{"compound": "AlBrCuGaS3", "space_group": "No. 8", "system": "strained +3% in shear between [001] and [010]", "method": "HISS", "calculated smallest direct gap [eV]": 3.058}
{"compound": "LaYV2O8", "space_group": "I-4", "method": "hybrid DFT (HSE06)", "calculated smallest direct gap [eV]": 4.529}
{"compound": "BaS4W", "space_group": "No. 88", "method": "vdW-DF3-opt1", "calculated smallest direct gap [eV]": 1.460}
{"compound": "C2SiTi", "space_group": "No. 160", "system": "uniaxial strain ∥ [0001]: +1%, transverse dimensions constant", "method": "sX-LDA", "calculated smallest direct gap [eV]": 1.903}
{"compound": "elpasolite Cl6Cs2NaY", "method": "GLLB-SC", "calculated smallest direct gap [eV]": 8.800}
{"compound": "As2Na2Th", "space_group": "No. 164", "system": "with the lattice vectors of Na2ThP2", "method": "hybrid DFT (HSE06)", "calculated smallest direct gap [eV]": 2.095}
{"compound": "TaRhPb", "space_group": "F-43m", "method": "DFT (r2SCAN)", "calculated smallest direct gap [eV]": 1.793}
{"compound": "Ba2BrH3", "space_group": "No. 164", "method": "SOGGA", "calculated smallest direct gap [eV]": 2.371}
{"compound": "tetragonal AgGaS2", "method": "r2SCAN0+SOC", "calculated smallest direct gap [eV]": 3.227, "lab value": "band gap 2.63 eV (chalcopyrite, direct)"}
{"compound": "BaCuSe3Y", "space_group": "No. 63", "system": "-1% (001) biaxial strain", "method": "hybrid DFT (HSE06)", "calculated smallest direct gap [eV]": 2.092}
{"compound": "Br6Li2NaSb", "space_group": "No. 148", "method": "hybrid DFT (HSE06)", "calculated smallest direct gap [eV]": 3.777, "hole conductivity effective mass (directional harmonic mean) [m₀]": 2.913}
{"compound": "GaAl2BP4", "space_group": "R3m", "system": "+2.4% biaxial strain in the (0001) plane", "method": "r2SCAN+rVV10", "calculated smallest direct gap [eV]": 1.019}